Formula, Case, Theory, Remark, Normal component of the electric field within the film (negative if directed against the polarisation) [MV/cm]
slab of hexagonal wurtzite Zn0.67Mg0.33O(0001) in contact on both sides with the Ti-terminated surface of short-circuited TiB2(0001) electrodes, "8 cation monolayers (ML), ordered zigzag-chain arrangement of the rarer cation, AlB2-type TiB2 lattice-matched to the film by strain, one domain", LDA on r2SCAN+rVV10 geometries, "not checked against measurements; the electrode is strained by up to 7.3%; an interface reacted; carriers spilled into the film in r2SCAN+rVV10, so barriers and fields reflect a pinned band edge, not the interface", 7.4